r2SCAN+rVV10 run on RbNbOBr2Cl2 in C2 finished: electrons per atom (filled shells, Rb 4p) = 6.0, band centre from the valence band top (filled shells, Rb 4p) = -9.03 eV, electrons per atom (filled shells, Nb 4d) = 2.9, band centre from the valence band top (filled shells, Nb 4d) = -3.20 eV, electrons per atom (filled shells, O 2p) = 4.6, band centre from the valence band top (filled shells, O 2p) = -3.13 eV
r2SCAN run on EuV2Al20 in Fd-3m finished: electrons per atom (filled shells, Al 3p) = 2.1, band centre from the Fermi level (filled shells, Al 3p) = -4.29 eV
r2SCAN run on Co2Pd2Pt in Immm, No. 71 finished: electrons per atom (filled shells, Co 3d) = 7.6, band centre from the Fermi level (filled shells, Co 3d) = -2.79 eV, electrons per atom (filled shells, Pd 4d) = 9.3, band centre from the Fermi level (filled shells, Pd 4d) = -3.11 eV, electrons per atom (filled shells, Pt 5d) = 9.0, band centre from the Fermi level (filled shells, Pt 5d) = -3.75 eV
r2SCAN+rVV10 run on C14H26N2O10 in P1, No. 1 finished: electrons per atom (filled shells, N 2p) = 3.3, band centre from the valence band top (filled shells, N 2p) = -6.81 eV
r2SCAN+rVV10 run on C14H16Cl2PtS2 in P-1, No. 2 finished: electrons per atom (filled shells, Pt 5d) = 8.7, band centre from the valence band top (filled shells, Pt 5d) = -1.89 eV, electrons per atom (filled shells, C 2p) = 3.1, electrons per atom (filled shells, H 1s) = 0.7, band centre from the valence band top (filled shells, H 1s) = -5.90 eV, electrons per atom (filled shells, S 3p) = 3.9
r2SCAN+rVV10 run on RbBiHg2Br8 in P-1, No. 2 finished: electrons per atom (filled shells, Rb 4p) = 6.0, band centre from the valence band top (filled shells, Rb 4p) = -9.44 eV, electrons per atom (filled shells, Bi 6s) = 2.0, band centre from the valence band top (filled shells, Bi 6s) = -9.38 eV, electrons per atom (filled shells, Bi 6p) = 2.0, electrons per atom (filled shells, Hg 5d) = 10
r2SCAN run on Pd2AgGa8 in C2/m, No. 12 finished: electrons per atom (filled shells, Ga 4p) = 2.0, band centre from the Fermi level (filled shells, Ga 4p) = -4.07 eV
r2SCAN run on NaInF3 in C2/m finished: electrons per atom (filled shells, In 5s) = 0.8, band centre from the valence band top (filled shells, In 5s) = -4.02 eV, electrons per atom (filled shells, In 5p) = 0.8, band centre from the valence band top (filled shells, In 5p) = -3.33 eV, electrons per atom (filled shells, F 2p) = 5.6, band centre from the valence band top (filled shells, F 2p) = -3.71 eV
r2SCAN+U run on Tutton salt K2Ni(SeO4)2·6H2O finished: electrons per atom (filled shells, Se 4p) = 1.4, band centre from the valence band top (filled shells, Se 4p) = -5.28 eV, electrons per atom (filled shells, O 2p) = 5.0, band centre from the valence band top (filled shells, O 2p) = -2.99 eV
r2SCAN+rVV10 run on La12Co5Ir in C2/m finished: electrons per atom (filled shells, Ir 5d) = 7.9, band centre from the Fermi level (filled shells, Ir 5d) = -3.00 eV
r2SCAN+rVV10 run on Tl3AgU2Te6 in C2/m, No. 12 finished: electrons per atom (filled shells, Tl 6s) = 1.9, band centre from the Fermi level (filled shells, Tl 6s) = -5.02 eV, electrons per atom (filled shells, Tl 6p) = 1.1, electrons per atom (filled shells, Ag 4d) = 9.9, band centre from the Fermi level (filled shells, Ag 4d) = -3.80 eV, electrons per atom (filled shells, U 6d) = 2.5
r2SCAN run on CaYAgGe in F-43m finished: electrons per atom (filled shells, Y 4d) = 2.2, band centre from the Fermi level (filled shells, Y 4d) = -2.55 eV, electrons per atom (filled shells, Ag 4d) = 9.8, band centre from the Fermi level (filled shells, Ag 4d) = -5.55 eV, electrons per atom (filled shells, Ge 4s) = 1.6, band centre from the Fermi level (filled shells, Ge 4s) = -8.70 eV